{"formula": "monoclinic IGZO (InGaZnO₄)", "sg": "P2/m, monoclinic", "case": "aluminum atom occupying a gallium lattice site paired with a nitrogen atom occupying an oxygen lattice site, cation-ordered supercell, global-minimum configuration found per charge state", "xc": "hybrid DFT (HSE06)", "remark": "the pair may not be bound; the supercell may bias an open shell's anisotropy; its two charges lie on unlike sites or axes; not checked against measurements", "CTL (0/-1) referenced to the valence band edge, cell volume changed hydrostatically by -1.5% [eV]": 2.252, "CTL (0/-1) referenced to the valence band edge, cell volume changed hydrostatically by +1.5% [eV]": 2.277, "CTL (0/-1) referenced to the valence band edge, -2% in-plane biaxial strain on (001) [eV]": 2.320, "CTL (0/-1) referenced to the valence band edge, +2% in-plane biaxial strain on (001) [eV]": 2.192, "ε(0/-1) − E_VBM under [100] uniaxial stress at -1% strain [eV]": 2.268, "ε(0/-1) − E_VBM under [100] uniaxial stress at +1% strain [eV]": 2.263}